When Sr3GaSn3 (space group C2/m, no. 12) is calculated with DFT (r2SCAN), the N(EF) is 0.27 per eV per atom.
When Ca3Ni2PdPt6 (space group R-3m) is calculated with DFT (r2SCAN), the N(EF) is 0.45 per eV per atom.
When Sr2Cu(BO3)2 (space group P21/c, no. 14) is calculated with r²SCAN shifted to the HSE06 gap, the zero-frequency electronic refractive index is 1.73, the ε∞ is 2.99, the RI at 589 nm is 1.75, the Δn(λ → ∞) is 0.073, the Δn(589 nm) is 0.083 and the Abbe number Vd is 43.
We ran r²SCAN+rVV10 shifted to the HSE06 gap on Zn4Te3Se (space group P-43m, no. 215) and found that its zero-frequency electronic refractive index is 2.68, its ε∞ is 7.16, its RI at 589 nm is 3.00, its direct absorption onset at α = 1 μm⁻¹ is 2.12 eV, its theoretical onset energy in excess of the band gap Eg is 0.04 eV and its direct absorption onset at α = 10 μm⁻¹ is 3.37 eV.